Simulation summary

Crystal  Space group  Theory  Electronic permittivity  Ionic permittivity  Refractive index  Birefringence  Reflectance below the gap  Electronic polarisability [Å³ per formula unit]
HoBi$_{2}$O$_{4}$Br  P4/mmm, #123  r2SCAN  5.35  18.0  2.31  0.157  0.157  19.5